Simulation summary

## tetragonal AgScBa2O4 (P4/mmm, tetragonal), Ti-for-Sc substitution (Ti_{Sc}), 1 of 4 replaced
r2SCAN meta-GGA results
substitution energy E_sub: 0.91 eV

## C15 NbCr2 (Fd-3m), Pb substituting for Nb, 1 in 8
HSE06 hybrid DFT results
substitution energy E_sub: 1.21 eV

## Pa (I4/mmm), Y substituting for Pa, 1 in 32
PET-MAD-S 1.6 (machine-learned potential) results
substitution energy E_sub: -0.30 eV

## cubic Ta2NaKO6 (Fm-3m, cubic), Ca-for-Na substitution (Ca_{Na}), 1 of 4 replaced
DFT (PBEsol) results
remark: doubtful
substitution energy E_sub: -1.90 eV

## CaMoO4 (C2/c), Ge substituting for Mo, 1 in 4
HSE06 hybrid DFT results
substitution energy E_sub: 6.30 eV

## Al2TeSe (P3m1), Ge substituting for Al (site 2 of 4), 1 in 16
r2SCAN+D3(BJ) results
remark: doubtful
substitution energy E_sub: 1.86 eV

## C54 TiSi2, vanadium-for-Ti substitution, 1 of 12 replaced
PET-OMat-S (machine-learned potential) results
substitution energy E_sub: 0.22 eV

## 6H-SiC, Fe-for-Si substitution (Fe_{Si}) (site 3 of 3), 1 of 24 replaced
DFT (PBEsol) results
substitution energy E_sub: 3.55 eV

## trigonal FeMn2Sr3O9 (P3m1, trigonal), Rb-for-Sr substitution (Rb_{Sr}) (site 2 of 3), 1 of 9 replaced
DFT-LDA results
remark: doubtful: it includes the strain energy of another functional's geometry
substitution energy E_sub: 4.79 eV

## Hf3Ta2Ge3 (P63/mcm), Sn substituting for Ge, 1 in 12
DFT (PBEsol) results
substitution energy E_sub: 1.17 eV

## CoAl6Si2 (P31m), Ni substituting for Si, 1 in 12
HSE06 hybrid DFT results
remark: doubtful
substitution energy E_sub: -1.31 eV

## Ca2Rh3P (R-3m), Pd substituting for Rh, 1 in 12
MACE-MPA-0 (machine-learned potential) results
substitution energy E_sub: -0.20 eV